{"compound": "the gas-phase reaction NCCHO → NCCO + H", "method": "a collision-limit estimate on CCSD(T)//PBE0-D3(BJ) with Lindemann falloff", "remark": "not checked against measurements", "upper bound on the rate constant as log10(k/s⁻¹), 300 °C, 100 Pa N2": -20.4}